Relaxed structures from a DFT study of the reaction O-H* + O-InCl2* → (O)2InCl* + HCl (later ligand exchange; following O-H* + InCl3 → O-InCl2* + HCl; the grafted In is bonded to one O and one OH of the surface) on hydroxylated bixbyite In2O3(111), with 3.4 bridging OH per nm²

They can include metastable forms and reference structures, such as a clean host or a free molecule. Learned potentials proposed many of the starting structures, and made any amorphous part.

A slab (Cl2H11In49O78), relaxed in r2SCAN+rVV10 with the first 49 atoms held:
140
Lattice="14.3236 0 0 -7.1618 12.4046 0 0 0 25" pbc="T T F"
H 4.276 0.312 6.001
H 11.913 3.546 6
H 5.291 8.563 6
H 0.086 6.326 6.257
H -1.729 9.163 6.256
H 1.632 9.319 6.257
O 4.125 0.157 6.938
O 12.12 3.493 6.937
O 5.232 8.755 6.94
O -0.043 6.332 7.211
O 1.694 9.202 7.211
O -1.659 9.272 7.21
O 3.449 5.996 7.622
O -3.697 6.417 7.621
O 0.241 12.394 7.621
O 8.838 3.029 7.812
O 5.363 3.233 7.812
O 7.277 6.14 7.812
O 10.528 0.131 7.859
O 2.008 3.218 7.858
O 8.942 9.053 7.859
In -1.904 5.331 8.169
In 3.492 8.091 8.17
In -1.595 11.385 8.169
In 3.666 1.933 8.328
In 7.031 1.986 8.265
In 10.812 2.209 8.328
In 9.084 5.096 8.264
In 5.364 5.319 8.264
In 7 8.26 8.328
In -0.003 8.269 8.389
In 1.7 5.216 8.525
In -3.497 8.32 8.525
In 1.79 11.269 8.525
In 0.347 2.245 8.673
In -5.394 10.978 8.673
In 5.04 11.583 8.672
O 1.87 0.644 8.817
O 12.826 1.298 8.816
O 6.782 10.46 8.818
O -0.257 4.351 9.133
O 3.517 10.007 9.134
O -3.268 10.448 9.133
O 5.279 0.783 9.196
O 11.002 4.181 9.196
O 5.197 7.437 9.195
O -1.653 7.294 9.305
O 1.667 7.327 9.305
O -0.021 10.185 9.306
O 7.315 2.241 10.339
O 5.441 4.939 10.332
O 8.711 5.208 10.329
O 10.531 1.847 10.52
O 3.48 2.339 10.534
O 7.448 8.218 10.53
O 1.96 4.886 10.676
O -3.906 8.282 10.693
O 1.957 11.651 10.705
O 0.291 2.014 10.843
O 5.255 11.63 10.834
O -5.56 11.144 10.851
In 12.524 1.328 11.119
In 2.052 0.876 11.189
In 5.416 1.28 11.215
In 10.486 4.06 11.195
In 5.559 7.064 11.209
In 6.887 10.186 11.186
In 0.026 4.15 11.277
In -3.587 10.336 11.319
In 3.57 10.317 11.305
In 7.152 4.131 11.372
In 8.765 1.204 11.494
In 3.816 4.209 11.491
In 1.789 6.925 11.456
In 8.9 6.989 11.467
In -2.055 7.395 11.455
In 0.266 10.492 11.465
O -0.29 6.255 11.765
O 1.878 9.02 11.768
O -1.609 9.539 11.782
O -1.923 3.39 11.858
O 5.192 9.029 11.952
O -3.268 12.388 11.97
O 10.838 5.935 12.123
O 3.762 6.411 12.142
O 6.91 0.073 12.168
O 5.594 3.036 12.392
O 8.894 3.341 12.398
O 6.995 6.027 12.378
O 12.553 0.921 13.248
O 1.614 0.99 13.339
O 7.163 10.512 13.324
O 0.306 3.958 13.425
O 9.186 0.948 13.538
O 3.305 4.053 13.496
O 9.018 7.471 13.475
O -3.894 10.192 13.494
O 3.572 10.637 13.464
O 1.484 6.979 13.801
O -1.854 7.611 13.813
O 0.361 10.213 13.805
In -1.61 3.028 13.935
In -0.341 6.016 13.951
In 2.094 9.077 13.956
In -1.78 9.682 13.966
In 5.355 9.402 14.119
In -3.706 12.333 14.139
In 14.268 0.043 14.256
In 3.485 6.041 14.342
In 10.66 6.343 14.323
In 7.32 0.006 14.36
In 10.837 0.1 14.474
In 1.839 2.916 14.515
In 8.941 2.955 14.478
In 5.198 3.154 14.468
In 7.28 6.274 14.453
In 8.735 9.3 14.471
O -2.023 4.986 14.677
O 3.774 8.131 14.771
O -1.798 11.61 14.776
O 7.036 2.114 14.905
O 8.974 5.022 14.904
O 5.466 5.225 14.886
O 6.908 8.285 15.026
O 3.643 1.826 15.061
O 11.04 2.228 15.258
O -0.246 1.952 15.411
O -5.517 11.414 15.407
O 5.425 11.415 15.362
O 2.101 4.773 15.675
O -4.107 8.114 15.682
O 1.921 11.877 15.681
H 5.417 11.434 16.334
H -5.463 11.533 16.362
H 2.03 4.822 16.633
H -4.155 8.006 16.636
H 1.909 11.958 16.64
In 12.515 2.244 16.815
Cl 12.014 0.317 18.12
Cl -1.419 4.146 18.104

A slab (Cl2H11In49O78), relaxed in r2SCAN+rVV10 with the first 49 atoms held:
140
Lattice="14.3236 0 0 -7.1618 12.4046 0 0 0 25" pbc="T T F"
H 4.276 0.312 6.001
H 11.913 3.546 6
H 5.291 8.563 6
H 0.086 6.326 6.257
H -1.729 9.163 6.256
H 1.632 9.319 6.257
O 4.125 0.157 6.938
O 12.12 3.493 6.937
O 5.232 8.755 6.94
O -0.043 6.332 7.211
O 1.694 9.202 7.211
O -1.659 9.272 7.21
O 3.449 5.996 7.622
O -3.697 6.417 7.621
O 0.241 12.394 7.621
O 8.838 3.029 7.812
O 5.363 3.233 7.812
O 7.277 6.14 7.812
O 10.528 0.131 7.859
O 2.008 3.218 7.858
O 8.942 9.053 7.859
In -1.904 5.331 8.169
In 3.492 8.091 8.17
In -1.595 11.385 8.169
In 3.666 1.933 8.328
In 7.031 1.986 8.265
In 10.812 2.209 8.328
In 9.084 5.096 8.264
In 5.364 5.319 8.264
In 7 8.26 8.328
In -0.003 8.269 8.389
In 1.7 5.216 8.525
In -3.497 8.32 8.525
In 1.79 11.269 8.525
In 0.347 2.245 8.673
In -5.394 10.978 8.673
In 5.04 11.583 8.672
O 1.87 0.644 8.817
O 12.826 1.298 8.816
O 6.782 10.46 8.818
O -0.257 4.351 9.133
O 3.517 10.007 9.134
O -3.268 10.448 9.133
O 5.279 0.783 9.196
O 11.002 4.181 9.196
O 5.197 7.437 9.195
O -1.653 7.294 9.305
O 1.667 7.327 9.305
O -0.021 10.185 9.306
O 7.321 2.246 10.333
O 5.438 4.947 10.335
O 8.727 5.182 10.34
O 3.459 2.356 10.531
O 7.458 8.196 10.519
O 10.545 1.826 10.558
O 1.957 4.905 10.695
O -3.902 8.267 10.687
O 1.931 11.661 10.696
O 0.299 2.033 10.843
O -5.546 11.143 10.822
O 5.253 11.645 10.841
In 6.901 10.188 11.113
In 2.037 0.868 11.193
In 5.365 1.328 11.181
In 12.552 1.339 11.168
In 10.504 4.021 11.213
In 5.582 7.055 11.201
In 0.007 4.153 11.314
In -3.585 10.332 11.309
In 3.534 10.337 11.307
In 7.162 4.115 11.37
In 0.243 10.489 11.449
In 8.76 1.186 11.538
In 3.813 4.23 11.486
In 1.808 6.943 11.463
In 8.921 6.97 11.461
In -2.045 7.385 11.463
O -0.261 6.262 11.8
O 1.844 9.022 11.792
O -1.623 9.53 11.767
O -1.917 3.379 11.938
O 5.186 9.045 11.878
O -3.281 12.396 11.961
O 6.836 0.097 12.055
O 10.867 5.902 12.126
O 3.789 6.463 12.193
O 5.58 3.059 12.389
O 8.887 3.252 12.398
O 7.01 6.012 12.374
O 7.289 10.457 13.216
O 1.582 0.935 13.338
O 12.68 0.925 13.302
O 3.482 10.667 13.426
O 0.278 3.956 13.489
O 3.291 4.089 13.481
O 9.069 7.442 13.461
O -3.887 10.18 13.473
O 9.03 0.738 13.672
O 0.29 10.333 13.736
O 1.558 7.018 13.83
O -1.821 7.617 13.796
In -0.296 6.046 13.986
In 2.011 9.142 14.01
In 5.474 9.447 13.95
In -1.799 9.68 13.964
In -1.668 3.06 14.102
In -3.771 12.329 14.119
In 7.06 0.104 14.169
In -3.64 6.317 14.332
In 7.098 12.3 14.296
In 10.947 0.157 14.441
In 3.489 6.082 14.373
In 7.299 6.265 14.449
In 1.859 2.911 14.477
In 8.944 2.926 14.487
In 5.16 3.206 14.461
In 8.776 9.254 14.456
O -1.965 5.063 14.784
O -1.89 11.616 14.793
O 6.974 2.151 14.882
O 10.898 2.28 14.939
O 8.958 5.017 14.885
O 5.433 5.278 14.891
O 3.873 8.368 14.938
O 3.636 1.837 15.029
O 6.933 8.266 14.964
O 5.429 11.174 15.294
O -0.01 1.913 15.41
O -5.512 11.35 15.414
O 2.161 4.805 15.685
O -4.056 8.11 15.667
H -0.17 1.937 16.36
H -5.495 11.426 16.375
O 3.067 11.829 16.36
In 3.995 9.941 16.514
H 2.166 4.883 16.644
H -4.079 8.033 16.625
Cl 1.444 9.223 16.581
H 2.132 11.783 16.586
Cl 4.974 9.284 18.513

A slab (Cl2H11In49O78), relaxed in r2SCAN+rVV10 with the first 49 atoms held:
140
Lattice="14.3236 0 0 -7.1618 12.4046 0 0 0 25" pbc="T T F"
H 4.276 0.312 6.001
H 11.913 3.546 6
H 5.291 8.563 6
H 0.086 6.326 6.257
H -1.729 9.163 6.256
H 1.632 9.319 6.257
O 4.125 0.157 6.938
O 12.12 3.493 6.937
O 5.232 8.755 6.94
O -0.043 6.332 7.211
O 1.694 9.202 7.21
O -1.659 9.272 7.21
O 3.449 5.996 7.622
O -3.696 6.416 7.621
O 0.241 12.394 7.621
O 8.838 3.029 7.812
O 5.363 3.233 7.812
O 7.277 6.14 7.812
O 10.528 0.13 7.859
O 2.008 3.218 7.858
O 8.942 9.052 7.859
In -1.904 5.331 8.169
In 3.492 8.091 8.17
In -1.595 11.385 8.169
In 3.666 1.933 8.328
In 7.031 1.986 8.265
In 10.812 2.209 8.328
In 9.084 5.096 8.264
In 5.364 5.319 8.264
In 7 8.26 8.328
In -0.003 8.269 8.389
In 1.7 5.216 8.525
In -3.497 8.32 8.525
In 1.79 11.269 8.525
In 0.347 2.245 8.673
In -5.394 10.978 8.673
In 5.04 11.583 8.672
O 1.87 0.644 8.817
O 12.826 1.298 8.816
O 6.782 10.46 8.818
O -0.257 4.351 9.133
O 3.517 10.007 9.134
O -3.268 10.448 9.133
O 5.279 0.783 9.196
O 11.002 4.181 9.196
O 5.198 7.437 9.195
O -1.653 7.294 9.305
O 1.667 7.327 9.305
O -0.021 10.185 9.306
O 7.324 2.228 10.338
O 5.448 4.941 10.328
O 8.724 5.186 10.339
O 3.474 2.353 10.522
O 7.451 8.205 10.522
O 10.542 1.831 10.55
O 1.941 4.888 10.684
O -3.9 8.276 10.693
O 1.956 11.653 10.709
O 0.299 2.03 10.837
O -5.55 11.14 10.833
O 5.26 11.647 10.843
In 12.551 1.354 11.146
In 2.053 0.871 11.167
In 5.387 1.312 11.186
In 10.5 4.033 11.211
In 5.566 7.075 11.212
In 6.895 10.18 11.166
In 0.002 4.147 11.307
In -3.579 10.335 11.313
In 3.576 10.334 11.316
In 7.157 4.12 11.366
In 0.265 10.482 11.44
In 8.766 1.184 11.532
In 3.811 4.23 11.467
In 1.782 6.93 11.453
In 8.905 6.978 11.465
In -2.06 7.388 11.46
O -0.29 6.259 11.769
O 1.863 9.036 11.776
O -1.591 9.54 11.789
O -1.925 3.394 11.93
O -3.263 12.389 11.95
O 5.191 9.047 11.955
O 6.854 0.056 12.085
O 10.839 5.916 12.131
O 3.759 6.432 12.125
O 5.594 3.042 12.386
O 8.883 3.254 12.39
O 6.998 6.019 12.372
O 1.634 0.977 13.296
O 12.681 0.959 13.268
O 7.249 10.46 13.267
O 0.276 3.967 13.474
O 3.306 4.085 13.466
O 9.034 7.47 13.464
O -3.879 10.187 13.474
O 3.558 10.68 13.482
O 9.052 0.734 13.649
O 1.486 7 13.796
O -1.858 7.622 13.787
In 2.098 9.092 13.944
O 0.366 10.265 13.906
In -0.338 6.041 13.958
In -1.789 9.676 13.971
In -1.659 3.078 14.101
In 5.385 9.443 14.131
In -3.74 12.34 14.111
In 7.111 0.082 14.205
In 7.166 12.372 14.219
In 3.492 6.075 14.336
In 10.656 6.339 14.333
In 10.966 0.2 14.381
In 1.871 2.935 14.481
In 8.937 2.961 14.473
In 5.18 3.198 14.454
In 7.275 6.292 14.451
In 8.757 9.287 14.46
O 3.786 8.162 14.746
O -1.993 5.072 14.777
O -1.858 11.612 14.783
O 7.002 2.136 14.887
O 10.888 2.316 14.937
O 8.944 5.044 14.885
O 5.456 5.252 14.881
O 3.656 1.841 15.028
O 6.925 8.291 15.028
O 5.571 11.35 15.298
O 0.008 1.949 15.361
O -5.465 11.407 15.395
O 2.166 4.804 15.679
O -4.076 8.133 15.677
H -0.145 1.842 16.315
H -5.448 11.553 16.349
O 3.213 12.278 16.495
H 2.248 4.822 16.637
H -4.163 8.024 16.628
H 10.208 0.764 16.829
In 4.986 11.438 17.261
Cl 13.558 0.67 18.25
Cl 4.606 9.47 18.417

A slab (Cl2H11In49O78), relaxed in r2SCAN+rVV10 with the first 49 atoms held:
140
Lattice="14.3236 0 0 -7.1618 12.4046 0 0 0 25" pbc="T T F"
H 4.276 0.312 6.001
H 11.913 3.546 6
H 5.291 8.563 6
H 0.086 6.326 6.257
H -1.729 9.163 6.256
H 1.632 9.319 6.257
O 4.125 0.157 6.938
O 12.12 3.493 6.937
O 5.232 8.755 6.94
O -0.043 6.332 7.211
O 1.694 9.202 7.211
O -1.659 9.272 7.21
O 3.449 5.996 7.622
O -3.697 6.417 7.621
O 0.241 12.394 7.621
O 8.838 3.029 7.812
O 5.363 3.233 7.812
O 7.277 6.14 7.812
O 10.528 0.131 7.859
O 2.008 3.218 7.858
O 8.942 9.053 7.859
In -1.904 5.331 8.169
In 3.492 8.091 8.17
In -1.595 11.385 8.169
In 3.666 1.933 8.328
In 7.031 1.986 8.265
In 10.812 2.209 8.328
In 9.084 5.096 8.264
In 5.364 5.319 8.264
In 7 8.26 8.328
In -0.003 8.269 8.389
In 1.7 5.216 8.525
In -3.497 8.32 8.525
In 1.79 11.269 8.525
In 0.347 2.245 8.673
In -5.394 10.978 8.673
In 5.04 11.583 8.672
O 1.87 0.644 8.817
O 12.826 1.298 8.816
O 6.782 10.46 8.818
O -0.257 4.351 9.133
O 3.517 10.007 9.134
O -3.268 10.448 9.133
O 5.279 0.783 9.196
O 11.002 4.181 9.196
O 5.197 7.437 9.195
O -1.653 7.294 9.305
O 1.667 7.327 9.305
O -0.021 10.185 9.306
O 7.324 2.228 10.338
O 5.448 4.941 10.328
O 8.725 5.186 10.339
O 10.543 1.831 10.549
O 3.473 2.353 10.522
O 7.45 8.205 10.523
O 1.942 4.887 10.683
O -3.901 8.276 10.693
O 1.954 11.654 10.708
O 0.299 2.028 10.837
O -5.55 11.138 10.832
O 5.259 11.647 10.843
In 12.553 1.354 11.146
In 2.053 0.871 11.167
In 5.387 1.311 11.187
In 10.501 4.033 11.213
In 5.566 7.076 11.212
In 6.894 10.18 11.165
In 0.003 4.147 11.307
In -3.577 10.335 11.313
In 3.575 10.334 11.317
In 7.158 4.12 11.365
In 0.263 10.482 11.442
In 8.767 1.184 11.531
In 3.812 4.231 11.466
In 1.783 6.929 11.451
In 8.906 6.977 11.466
In -2.06 7.387 11.459
O -0.29 6.258 11.769
O 1.862 9.035 11.776
O -1.593 9.54 11.792
O -1.923 3.395 11.932
O -3.264 12.389 11.949
O 5.19 9.048 11.956
O 6.853 0.055 12.086
O 10.841 5.915 12.132
O 3.76 6.432 12.126
O 5.595 3.041 12.385
O 8.884 3.255 12.389
O 7 6.021 12.372
O 1.634 0.978 13.297
O 12.682 0.957 13.267
O 7.249 10.459 13.266
O 0.277 3.966 13.473
O 3.307 4.084 13.465
O 9.034 7.468 13.465
O -3.882 10.189 13.475
O 3.555 10.68 13.481
O 9.053 0.733 13.647
O 1.486 7.001 13.796
O -1.856 7.62 13.788
In 2.096 9.093 13.944
O 0.365 10.266 13.905
In -0.336 6.04 13.958
In -1.794 9.674 13.973
In -1.658 3.078 14.103
In 5.383 9.442 14.13
In -3.741 12.34 14.111
In 7.111 0.078 14.205
In 7.166 12.371 14.22
In 3.492 6.075 14.334
In 10.657 6.339 14.334
In 10.966 0.199 14.379
In 1.872 2.935 14.48
In 8.937 2.959 14.472
In 5.183 3.198 14.454
In 7.278 6.29 14.45
In 8.755 9.286 14.459
O 3.786 8.163 14.746
O -1.992 5.072 14.778
O -1.859 11.609 14.783
O 7.003 2.133 14.886
O 10.89 2.315 14.936
O 8.946 5.041 14.88
O 5.456 5.253 14.879
O 3.657 1.841 15.026
O 6.924 8.29 15.026
O 5.569 11.35 15.298
O 0.005 1.947 15.36
O -5.47 11.408 15.398
O 2.165 4.803 15.679
O -4.073 8.134 15.674
H -0.149 1.837 16.313
H -5.46 11.559 16.351
O 3.206 12.27 16.492
H 2.25 4.817 16.637
H -4.151 8.031 16.627
H 10.195 0.753 16.83
In 4.98 11.434 17.262
Cl 13.553 0.667 18.25
Cl 4.603 9.469 18.424

A slab (ClH10In49O78), relaxed in r2SCAN+rVV10 with the first 49 atoms held:
138
Lattice="14.3236 0 0 -7.1618 12.4046 0 0 0 25" pbc="T T F"
H 4.276 0.312 6.001
H 11.913 3.546 6
H 5.291 8.563 6
H 0.086 6.326 6.257
H -1.729 9.163 6.256
H 1.632 9.319 6.257
O 4.125 0.157 6.938
O 12.12 3.493 6.937
O 5.232 8.755 6.94
O -0.043 6.332 7.211
O 1.694 9.202 7.211
O -1.659 9.272 7.21
O 3.449 5.996 7.622
O -3.697 6.417 7.621
O 0.241 12.394 7.621
O 8.838 3.029 7.812
O 5.363 3.233 7.812
O 7.277 6.14 7.812
O 10.528 0.131 7.859
O 2.008 3.218 7.858
O 8.942 9.053 7.859
In -1.904 5.331 8.169
In 3.492 8.091 8.17
In -1.595 11.385 8.169
In 3.666 1.933 8.328
In 7.031 1.986 8.265
In 10.812 2.209 8.328
In 9.084 5.096 8.264
In 5.364 5.319 8.264
In 7 8.26 8.328
In -0.003 8.269 8.389
In 1.7 5.216 8.525
In -3.497 8.32 8.525
In 1.79 11.269 8.525
In 0.347 2.245 8.673
In -5.394 10.978 8.673
In 5.04 11.583 8.672
O 1.87 0.644 8.817
O 12.826 1.298 8.816
O 6.782 10.46 8.818
O -0.257 4.351 9.133
O 3.517 10.007 9.134
O -3.268 10.448 9.133
O 5.279 0.783 9.196
O 11.002 4.181 9.196
O 5.197 7.437 9.195
O -1.653 7.294 9.305
O 1.667 7.327 9.305
O -0.021 10.185 9.306
O 7.322 2.221 10.342
O 5.436 4.943 10.331
O 8.722 5.185 10.342
O 10.523 1.84 10.542
O 3.484 2.36 10.513
O 7.446 8.196 10.517
O 1.941 4.887 10.686
O -3.9 8.274 10.693
O 1.964 11.651 10.724
O 0.303 2.027 10.832
O -5.55 11.143 10.831
O 5.259 11.643 10.834
In 2.073 0.876 11.139
In 12.534 1.37 11.107
In 6.887 10.165 11.146
In 5.395 1.313 11.187
In 10.498 4.034 11.216
In 5.554 7.079 11.218
In 0.009 4.144 11.309
In -3.577 10.334 11.312
In 3.586 10.338 11.332
In 7.147 4.121 11.358
In 0.271 10.479 11.444
In 3.804 4.227 11.486
In 1.781 6.929 11.454
In 8.902 6.979 11.472
In -2.06 7.384 11.463
In 8.77 1.18 11.556
O -0.285 6.255 11.778
O 1.874 9.037 11.789
O -1.583 9.539 11.786
O -1.915 3.414 11.915
O -3.252 12.39 11.95
O 5.182 9.048 11.976
O 6.87 0.061 12.096
O 10.828 5.917 12.135
O 3.752 6.424 12.135
O 5.581 3.047 12.389
O 8.867 3.242 12.385
O 6.991 6.02 12.372
O 12.615 0.961 13.184
O 7.26 10.433 13.229
O 1.666 1.016 13.26
O 0.284 3.953 13.495
O 3.277 4.069 13.487
O 9.025 7.478 13.471
O -3.868 10.181 13.462
O 3.573 10.685 13.536
O 9.061 0.709 13.716
O 1.485 6.994 13.81
O -1.861 7.619 13.779
O 0.37 10.256 13.919
In -0.341 6.039 13.968
In 2.106 9.084 13.954
In -1.787 9.671 13.969
In -7.15 12.392 14.017
In -1.626 3.064 14.099
In -3.739 12.335 14.118
In 7.102 0.08 14.216
In 5.388 9.489 14.183
In 3.478 6.066 14.343
In 10.65 6.337 14.335
In 10.997 0.215 14.425
In 7.255 6.315 14.45
In 1.83 2.905 14.531
In 8.888 2.992 14.468
In 5.147 3.2 14.457
In 8.764 9.299 14.468
O -1.992 5.075 14.779
O 3.791 8.158 14.765
O -1.858 11.605 14.79
O 6.972 2.141 14.877
O 10.854 2.411 14.852
O 8.916 5.065 14.893
O 5.441 5.257 14.884
O 6.923 8.313 15.042
O 3.633 1.831 15.051
O -5.45 11.411 15.344
O 5.647 11.473 15.267
O -0.196 1.794 15.4
O 2.135 4.776 15.701
O -4.063 8.138 15.673
H -5.459 11.564 16.299
H 10.847 1.555 16.538
H -4.142 8.041 16.627
O 11.083 0.623 16.713
H 2.204 4.781 16.66
In 13.15 0.503 16.768
Cl -6.963 12.346 18.559

A slab (ClH10In49O78), relaxed in r2SCAN+rVV10 with the first 49 atoms held:
138
Lattice="14.3236 0 0 -7.1618 12.4046 0 0 0 25" pbc="T T F"
H 4.276 0.312 6.001
H 11.913 3.546 6
H 5.291 8.563 6
H 0.086 6.326 6.257
H -1.729 9.163 6.256
H 1.632 9.319 6.257
O 4.125 0.157 6.938
O 12.12 3.493 6.937
O 5.232 8.755 6.94
O -0.043 6.332 7.211
O 1.694 9.202 7.211
O -1.659 9.272 7.21
O 3.449 5.996 7.622
O -3.697 6.417 7.621
O 0.241 12.394 7.621
O 8.838 3.029 7.812
O 5.363 3.233 7.812
O 7.277 6.14 7.812
O 10.528 0.131 7.859
O 2.008 3.218 7.858
O 8.942 9.053 7.859
In -1.904 5.331 8.169
In 3.492 8.091 8.17
In -1.595 11.385 8.169
In 3.666 1.933 8.328
In 7.031 1.986 8.265
In 10.812 2.209 8.328
In 9.084 5.096 8.264
In 5.364 5.319 8.264
In 7 8.26 8.328
In -0.003 8.269 8.389
In 1.7 5.216 8.525
In -3.497 8.32 8.525
In 1.79 11.269 8.525
In 0.347 2.245 8.673
In -5.394 10.978 8.673
In 5.04 11.583 8.672
O 1.87 0.644 8.817
O 12.826 1.298 8.816
O 6.782 10.46 8.818
O -0.257 4.351 9.133
O 3.517 10.007 9.134
O -3.268 10.448 9.133
O 5.279 0.783 9.196
O 11.002 4.181 9.196
O 5.197 7.437 9.195
O -1.653 7.294 9.305
O 1.667 7.327 9.305
O -0.021 10.185 9.306
O 7.334 2.221 10.344
O 5.454 4.937 10.331
O 8.73 5.182 10.349
O 10.537 1.834 10.546
O 3.489 2.357 10.515
O 7.448 8.19 10.515
O 1.945 4.888 10.681
O -3.904 8.284 10.701
O 1.956 11.651 10.716
O 0.31 2.031 10.832
O -5.553 11.14 10.831
O 5.244 11.651 10.833
In 2.079 0.87 11.144
In 12.553 1.371 11.106
In 6.873 10.163 11.131
In 5.399 1.308 11.189
In 10.503 4.039 11.219
In 5.563 7.063 11.212
In 0.005 4.15 11.307
In -3.586 10.342 11.325
In 3.57 10.328 11.31
In 7.167 4.112 11.377
In 0.258 10.482 11.441
In 3.813 4.227 11.474
In 1.782 6.927 11.455
In 8.902 6.983 11.486
In -2.066 7.394 11.463
In 8.779 1.178 11.555
O -0.296 6.268 11.761
O 1.855 9.04 11.784
O -1.598 9.549 11.805
O -1.923 3.4 11.937
O 5.153 9.029 11.934
O -3.242 12.384 11.953
O 6.88 0.063 12.101
O 10.826 5.927 12.141
O 3.756 6.421 12.13
O 5.601 3.038 12.389
O 8.9 3.225 12.412
O 7.004 6.015 12.379
O 12.709 0.967 13.199
O 7.182 10.428 13.197
O 1.687 0.99 13.26
O 0.295 3.992 13.46
O 3.314 4.074 13.475
O 9.017 7.497 13.488
O -3.894 10.218 13.507
O 3.573 10.684 13.503
O 9.095 0.69 13.714
O 1.481 6.993 13.791
O -1.865 7.626 13.792
In -0.349 6.042 13.949
In 2.087 9.079 13.946
O 0.365 10.261 13.934
In -1.8 9.679 13.99
In -1.616 3.07 14.122
In 5.365 9.459 14.127
In -3.759 12.332 14.145
In -7.12 12.367 14.063
In 7.112 0.078 14.217
In 11.079 0.197 14.34
In 3.495 6.069 14.339
In 10.645 6.352 14.348
In 1.869 2.938 14.501
In 8.973 2.932 14.503
In 5.187 3.191 14.458
In 7.278 6.303 14.46
In 8.735 9.325 14.509
O -2.004 5.063 14.765
O 3.773 8.161 14.753
O -1.859 11.614 14.794
O 7.018 2.129 14.885
O 8.95 5.026 14.876
O 5.463 5.249 14.884
O 3.659 1.834 15.039
O 10.936 2.238 14.966
O 6.889 8.304 15.031
O 0.019 1.971 15.29
O 5.556 11.428 15.342
O -5.769 11.313 15.457
O 2.181 4.812 15.689
O -4.075 8.127 15.686
H -0.088 1.734 16.253
H 2.277 4.823 16.645
H -4.158 8.042 16.641
In 7.001 11.284 16.901
O -0.317 0.783 17.605
Cl 7.125 9.541 18.435
H 0.08 0.933 18.466

A slab (ClH10In49O78), relaxed in r2SCAN+rVV10 with the first 49 atoms held:
138
Lattice="14.3236 0 0 -7.1618 12.4046 0 0 0 25" pbc="T T F"
H 4.276 0.312 6.001
H 11.913 3.546 6
H 5.291 8.563 6
H 0.086 6.326 6.257
H -1.729 9.163 6.256
H 1.632 9.319 6.257
O 4.125 0.157 6.938
O 12.12 3.493 6.937
O 5.232 8.755 6.94
O -0.043 6.332 7.211
O 1.694 9.202 7.211
O -1.659 9.272 7.21
O 3.449 5.996 7.622
O -3.697 6.417 7.621
O 0.241 12.394 7.621
O 8.838 3.029 7.812
O 5.363 3.233 7.812
O 7.277 6.14 7.812
O 10.528 0.131 7.859
O 2.008 3.218 7.858
O 8.942 9.053 7.859
In -1.904 5.331 8.169
In 3.492 8.091 8.17
In -1.595 11.385 8.169
In 3.666 1.933 8.328
In 7.031 1.986 8.265
In 10.812 2.209 8.328
In 9.084 5.096 8.264
In 5.364 5.319 8.264
In 7 8.26 8.328
In -0.003 8.269 8.389
In 1.7 5.216 8.525
In -3.497 8.32 8.525
In 1.79 11.269 8.525
In 0.347 2.245 8.673
In -5.394 10.978 8.673
In 5.04 11.583 8.672
O 1.87 0.644 8.817
O 12.826 1.298 8.816
O 6.782 10.46 8.818
O -0.257 4.351 9.133
O 3.517 10.007 9.134
O -3.268 10.448 9.133
O 5.279 0.783 9.196
O 11.002 4.181 9.196
O 5.197 7.437 9.195
O -1.653 7.294 9.305
O 1.667 7.327 9.305
O -0.021 10.185 9.306
O 7.335 2.222 10.343
O 5.454 4.937 10.332
O 8.73 5.183 10.35
O 10.538 1.834 10.545
O 3.488 2.357 10.516
O 7.448 8.192 10.515
O 1.945 4.888 10.681
O -3.904 8.284 10.702
O 1.955 11.651 10.715
O 0.311 2.031 10.832
O -5.552 11.14 10.831
O 5.243 11.65 10.832
In 2.077 0.87 11.146
In 12.554 1.37 11.106
In 6.873 10.164 11.133
In 5.4 1.311 11.188
In 10.504 4.039 11.219
In 5.564 7.065 11.213
In 0.005 4.151 11.307
In -3.587 10.341 11.325
In 3.569 10.327 11.309
In 7.168 4.114 11.377
In 0.257 10.483 11.442
In 3.813 4.228 11.474
In 1.781 6.926 11.454
In 8.901 6.984 11.488
In -2.066 7.393 11.463
In 8.78 1.178 11.552
O -0.296 6.268 11.761
O 1.852 9.039 11.781
O -1.6 9.55 11.807
O -1.922 3.4 11.936
O 5.154 9.029 11.935
O -3.239 12.384 11.948
O 6.88 0.064 12.101
O 10.826 5.928 12.141
O 3.756 6.421 12.13
O 5.602 3.039 12.389
O 8.902 3.226 12.412
O 7.005 6.016 12.381
O 12.71 0.968 13.198
O 7.181 10.43 13.199
O 1.689 0.982 13.266
O 0.296 3.991 13.459
O 3.313 4.074 13.475
O 9.019 7.5 13.489
O -3.897 10.226 13.513
O 3.567 10.682 13.497
O 9.098 0.693 13.711
O 1.481 6.992 13.79
O -1.864 7.626 13.793
In -0.349 6.04 13.95
In 2.086 9.078 13.944
O 0.365 10.261 13.931
In -1.802 9.679 13.991
In -1.615 3.068 14.12
In 5.362 9.461 14.13
In -3.745 12.341 14.133
In -7.123 12.366 14.074
In 7.117 0.078 14.216
In 11.079 0.195 14.335
In 3.494 6.068 14.338
In 10.646 6.353 14.347
In 1.87 2.938 14.505
In 8.976 2.933 14.502
In 5.191 3.194 14.458
In 7.278 6.305 14.462
In 8.731 9.327 14.51
O -2.004 5.061 14.765
O 3.771 8.16 14.751
O -1.854 11.615 14.794
O 7.022 2.129 14.884
O 8.951 5.027 14.876
O 5.463 5.25 14.885
O 3.664 1.836 15.034
O 10.938 2.237 14.974
O 6.888 8.304 15.03
O 0.017 1.972 15.289
O 5.541 11.431 15.34
O -5.796 11.297 15.48
O 2.178 4.811 15.69
O -4.074 8.126 15.686
H -0.09 1.732 16.253
H 2.281 4.81 16.646
H -4.14 8.043 16.642
In 6.988 11.281 16.915
O -0.127 0.789 17.613
H 13.672 0.959 18.399
Cl 6.875 9.533 18.443
